According to r2SCAN, the (11$\bar{2}$0) face of C2 S1 Se1 Ti4 in P$\bar{6}$m2, #187 (6.4 Å film) has a mean distance to the nearest neighbour of 2.166 Å, a distance between the film's outermost nuclei of 6.102 Å and a shortest distance between two atoms of 2.037 Å.
According to PBEsol, the (100) face of As1 Au1 Te1 in C2/m, #12 (11.8 Å film) has a work function of 4.61 eV.